1. cubic NiSi₂ (Fm3̄m), vacancy-mediated migration of osmium, at a Ni lattice site with a paired Ni vacancy, rich limits bounded by the pure elements or by spontaneously forming vacancies, no competing compounds included: PBEsol on r2SCAN geometries (remark: the same calculation in r2SCAN missed its lab check; diffusion in real samples may be far faster) activation energy for diffusion including vacancy formation in the nickel-rich limit 6.80 eV, activation energy for diffusion including vacancy formation in the silicon-rich limit 5.45 eV
2. a Ge dangling bond (backed by three Ge) with Sb in place of the Ge near the interface of GeO2 on Ge(001), 1.4 Å into the Ge from interface 2: r2SCAN meta-GGA (remark: one site in one model; shallow levels aren't counted) stable defect charge state q from VBM to CBM of Ge 0.00 e
3. one vanadium atom adsorbed on the bare (001) face of β-phase Mo₂N: rev-vdW-DF2 d_min(adatom–Mo) at the lowest-energy adsorption site 2.45 Å, adsorption height at the most stable site, measured from the clean surface's topmost atom 0.99 Å, q_Bader at the most stable adsorption site 0.34 e, magnitude of the adatom's Hirshfeld magnetic moment (spin only) at the lowest-energy site 0.00 μB
4. cubic O₃Y₂ (Ia3̄), point defect Si_Y, at the Y site with 6 O neighbors (average distance 2.28 Å), spin moment 1 μB in the 0 charge state and 0 μB in the -1 charge state, with the 0 charge state in a metastable structure: r2SCAN meta-GGA (remark: it has rearranged away from the named sites; one charge is never the lowest (negative U); such values missed their lab check) Franck–Condon relaxation energy in charge state 0 after a vertical transition from charge state -1 1.38 eV, electron–phonon coupling strength (Huang–Rhys factor) in charge state 0, from the geometry of charge state -1 32, effective mode energy in charge state 0, one-dimensional 0/-1 configuration coordinate 39 meV, Franck–Condon relaxation energy in charge state -1 after a vertical transition from charge state 0 1.38 eV, electron–phonon coupling strength (Huang–Rhys factor) in charge state -1, from the geometry of charge state 0 29, effective mode energy in charge state -1, one-dimensional 0/-1 configuration coordinate 43 meV
5. single Pt adatom on monolayer MoSe₂: DFT (PBEsol) (remark: the same calculation in r2SCAN+rVV10 missed its lab check on metal adatoms) adatom binding energy relative to the free atom (negative = bound) -3.432 eV
6. amorphous multicomponent oxide with In, Ga and Zn cations in a mole ratio of 5:1:6, O atom (bonded to 3 In and 1 Zn; 3.51 Å from the defect) at an O vacancy (charge +2; the missing O was bonded to 4 Zn; nearest metals Zn at 2.0 Å, Zn at 2.1 Å, Zn at 2.1 Å, Zn at 2.3 Å and Ga at 3.3 Å): LAK on r2SCAN geometries (remark: such values missed their lab check; a learned potential made the glass; the sign means little, as η is near 1) electric quadrupole coupling constant C_Q of the O-17 nucleus -2.26 MHz
7. a single Rh adatom at a B step (with a triangular microfacet) of Zn(0001): r2SCAN+rVV10 (remark: this method missed its lab check on metal adatoms; probably depends on the cell's size; one such structure, met by chance) E_ads (free-atom reference) after it has entered or rearranged the surface -6.046 eV
8. a-InGaO (In:Ga = 3:1), O atom (bonded to 3 In; 3.89 Å from the defect) at interstitial H (charge -1; as H on metal; nearest metals In at 1.8 Å, In at 1.9 Å, In at 2.9 Å, In at 3.2 Å and In at 3.3 Å): r2SCAN meta-GGA (remark: such values missed their lab check; a learned potential made the glass; usually not the lowest form at this charge) electric quadrupole coupling constant C_Q of the O-17 nucleus 4.86 MHz, electric field gradient asymmetry parameter 0.66
9. vapor-phase conversion of InF₃ to In(CH₃N(CH₃)NH)F₂ by protonolysis with (CH₃)₂NNH₂ (byproduct HF): ωB97X-D3(BJ) distance between the newly bonded In and N atoms in the first product 2.04 Å, Mayer bond order between the newly bonded In and N atoms in the first product 1.09, Hirshfeld stockholder charge on the first product's indium atom 0.77 e, length of the newly formed H–F bond in the second product 0.93 Å, MBO(H–F) for the new bond in the second product 0.97
10. the reaction cyclo[C(CH3)N(CH3)SiHN(CH3)]* → SiHN(C(CH3)(NCH3))(CH3)* on Co(0001): r2SCAN+rVV10//rev-vdW-DF2 (remark: the same calculation in rev-vdW-DF2 missed its lab check; DFT didn't follow the whole path) E_TS − E_IS, with the adsorbed reactant as initial state 0.06 eV
11. Mo(C₆H₆)₂ adsorbed on a bare RuO₂(110) slab, 0.85 intact molecules per nm²: rev-vdW-DF2 (remark: the same calculation in r2SCAN+rVV10 missed its lab check; partly dissociated, with a bond stretched by over 18%; at best metastable, as a reacted form is lower in r2SCAN+rVV10) adsorption energy, defined as E(adsorbate/surface) − E(surface) − E(free adsorbate) -2.55 eV
12. zincite (OZn), point defect Mo_Zn, charge +2, spin 1, about C3v symmetry, nucleus: Mo with 5 O at 1.91 to 2.19 Å, part of the defect and with the most spin: DD-PBE0 on HSE06 geometries (remark: not checked against measurements) C_Q(⁹⁵Mo) 6.64 MHz
13. glassy ZrO₂, reaction Zr-O + HBr → Zr-Br + H-O of one molecule with one Zr-O bond, pristine state, typical 2.38 Å bond, attacked Zr [6 O], leaving O [4 Zr, 86°, 92° and 92° to the bond]: r2SCAN+rVV10 (remark: a learned potential made the glass) Bader atomic charge Q of the attacked zirconium centre 2.60 e, leaving O Bader charge -1.36 e
14. SiGe:O (F-43m, N_O = 7.3×10²⁰ cm⁻³, 3.12% of Ge sites), ordered alloy, periodic array of neutral dopants, at the undoped r2SCAN lattice, site symmetry mm2, no spin-orbit coupling: TASK on r2SCAN geometries (remark: not checked against measurements; one dopant per cell can't show mixed charge states) free carriers per dopant in the host bands 0.00
15. GaAl7N8 (Cm), Ir on Ga's site, an ordered alloy: r2SCAN with HSE06 band edges ZPL energy for electron capture by the +1 charge state 2.86 eV, relaxation energy for electron capture in charge state +1 0.61 eV, ⟨ħω⟩ (e⁻ capture, initial q = +1) 86 meV, lower-bound estimate of the Huang–Rhys parameter S for electron trapping in charge state +1 7.1, classical ΔE_b for nonradiative electron capture at charge +1 2.08 eV, photoluminescence linewidth at 300 K for recombination of a conduction-band electron with the defect in charge state +1 0.56 eV
16. pristine (010) facet of β-phase Ga₂O₃, surface Ga atom (bonded to 5 O; 1.7 Å below the adsorbate-free surface's top heavy atom) beside the adsorbed product of the step Hf(NMe2)4 → Hf(NMe2)3* + NMe2*, coverage 0.73 × 10¹⁴ cm⁻²: r2SCAN+rVV10 (remark: the surface is metastable, as it has a lower form; the product may have lower forms) minimum bond distance r_min(Ga–O) 1.88 Å, length of the longest gallium–oxygen bond 1.99 Å
17. C_i near the nitrided SiO₂/4H-SiC(112̄0) interface, 0.9 Å into the 4H-SiC from interface 2, bonded to 1 O at charge +2, bonded to 1 N + 3 Si at charge -2: r2SCAN meta-GGA (remark: one site in one model; includes a wider rearrangement of the stack; the same calculation in HSE06 missed its lab check) disproportionation energy U_eff for 2 D^q → D^(q+1) + D^(q−1), q = -1 0.23 eV
18. amorphous multicomponent oxide with In, Ga and Zn cations in a mole ratio of 1:1:4, Zn atom (bonded to 5 O; 3.79 Å from the defect) at an O vacancy (charge 0; the missing O was bonded to 2 In and 2 Zn; nearest metals In at 1.5 Å, Zn at 1.8 Å, Zn at 2.2 Å, Ga at 3.0 Å and In at 3.1 Å): HSE06 on r2SCAN geometries (remark: such values missed their lab check; a learned potential made the glass) ⁶⁷Zn NQCC (C_Q) -28.5 MHz
19. non-crystalline In₂O₃, In atom (bonded to 4 O at 2.03 to 2.11 Å), defect-free quenched configuration #7: r2SCAN meta-GGA (remark: such values missed their lab check, which had only other elements; a learned potential made the glass) ¹¹⁵In quadrupolar coupling constant C_Q -280 MHz, electric field gradient asymmetry parameter 0.79
20. a free-standing (001) film of 4 cation layers cut from polar orthorhombic (Pca21) Hf0.5Zr0.5O2, polar axis c, Hf and Zr in alternate planes, 1×2 cell, with 1 × (O²⁻ added on the positive face and O²⁻ taken off on the negative face) per 53 Å² cell: r2SCAN on r2SCAN+rVV10 geometries (remark: not checked against measurements; it may have no barrier to the lower form; rough, as the bare film leaves this phase; only metastable) E(film with charges on its faces) − E(bare film), per charge pair 2.788 eV
21. clean (111) surface of platinum, Ru atom (bonded to 4 O) of intact adsorbed RuO4, coverage 0.94 × 10¹⁴ cm⁻²: RPBE ΔSCF on r2SCAN+rVV10 geometries (remark: not checked against measurements; less sure for a transition metal in a compound) E_B(Ru 3d5/2) + Φ(adsorbate-free surface) − E_B(Ru 3d5/2 of Ru bonded to 4 O in gas-phase RuO₄) -6.71 eV
22. rutile O₂Sn (P4₂/mnm), point defect Os_Sn, charge +3, spin 1/2, about D2h symmetry, nucleus: Os with 6 O at 1.85 to 1.89 Å, part of the defect and with the most spin: HSE06 hybrid DFT (remark: transition-metal guests' couplings missed their lab check; much of the isotropic part may be the PAW potential's error; the PAW potential made test molecules' isotropic parts too large; the orbital term is left out, and may be large; the isotropic part lacks core polarization; in a test radical the isotropic part was over 25% off the all-electron value) A_iso(¹⁸⁹Os) -235 MHz
23. hexagonal NNb (P6̄m2), vacancy-mediated migration of osmium, replacing nitrogen, with a nitrogen-site vacancy as its partner: optB86b-vdW on r2SCAN geometries (remark: not checked against measurements; activation energies built on it missed their lab check) migration energy in the (001) plane 3.20 eV, upper bound on the 3D migration barrier 4.35 eV, highest saddle-point energy for solute jumps, relative to the most stable solute–vacancy pair 2.17 eV
24. zinc-blende ZnS(110), with one H2S for each top Zn, a third of them split into SH and H, reaction S-H* + WF6 → S-WF5* + HF (first ligand exchange), 1.22 nm² cell: ωB97M-V//r2SCAN+rVV10 (remark: r2SCAN+rVV10 missed its lab check on barriers; the reference surface relaxed to a lower form) activation energy from the adsorbed state 1.07 eV, E_TS relative to separated reactants 0.74 eV, reverse reaction barrier relative to the adsorbed product state 1.00 eV, energetic span of the reaction path, desorption included (largest rise from any state to a later one) 1.07 eV
25. SiH₃Br* → SiH₂Br* + H* on Si-terminated HfSi(210) (b < c < a): RPBE//rev-vdW-DF2 (remark: not checked against measurements) surface reaction energy ΔE, each adsorbate in its own cell 0.06 eV
26. wurtzite-type AlN with iron substituted on 4.17% of the cation sites, no applied stress, one SQS realization with cell contents Al₄₆Fe₂N₄₈: HSE06 on r2SCAN+rVV10 geometries (remark: this method missed its lab check) calculated band gap (counting any defect levels) 3.80 eV
27. TaSi2 (P6222), Cd migration by the interstitial mechanism: RPBE on r2SCAN geometries (remark: not checked against measurements) migration energy along [001] 1.16 eV, migration barrier in all three dimensions 1.22 eV, solution energy at the highest saddle point, relative to bulk Cd 7.26 eV
28. Pnma NiSi(010) ∥ TaN(0001) (WC-type, Ta-terminated) coincidence interface with B on an Si site, 1 solute per 1.42 nm², 5:19 surface unit cell match, twist angle 7.4°, TaN strain 3.5% and -3%: r2SCAN meta-GGA (remark: not checked against measurements; an idealized interface, with no sites tried inside the TaN; the host has moments that may be an artifact; the conductor would break within itself first) bulk-to-surface segregation energy (substitutional in NiSi to the TaN fracture face, negative when the surface is preferred) -0.99 eV
29. GaMe3 adsorbed on fluorinated hexagonal La2O3(0001), with 15.0 F per nm², 0.83 intact molecules per nm²: HSE06-D3//r2SCAN+rVV10 (remark: not checked against measurements; one of several forms of this termination; the surface is metastable, as it has a lower form) adsorption energy, defined as E(adsorbate/surface) − E(surface) − E(free adsorbate) -1.07 eV
30. initially clean Si(111)-(2×2) adatom–rest-atom surface after adsorption of 11.7 Cl atoms per nm², removal of one surface atom as SiCl2(g), lateral cell area of 1.53 nm²: RPBE//r2SCAN+rVV10 (remark: not checked against measurements; a rebuilt layer, which a real surface needn't reach; an upper bound) energy cost of removal at the easiest site found, with any ligands abstracted from the surface -0.34 eV
31. 4H-CSi (P6₃mc), Oᵢ-Si_C pair, 4H polytype, charge +1, spin 1/2, on the quasi-cubic site of C, about C1 symmetry, nucleus: C with 4 Si at 1.89 to 1.91 Å, 2.88 Å from the atom with the most spin: r2SCAN on HSE06 geometries (remark: this charge is never the stable one) atomic spin population (Voronoi partitioning) 0.150 electrons
32. reaction Ti(N(CH3)2)2Cl2* + SiCl3* → Ti(N(CH3)2)2Cl* + SiCl4* on Si-terminated C49-TiSi2(021) (axes a < c < b): rev-vdW-DF2 (remark: further bonds break past the saddle) Ti-Cl bond length in the transition state (breaking bond) 3.20 Å, transition-state Cl–Si distance for the bond being formed 2.33 Å, absolute value of the transition-state imaginary frequency, frozen slab 41 1/cm, Bader charge on the adsorbate in the transition state (net) -1.00 e, ΔE_ZPE‡ for the forward reaction -0.04 eV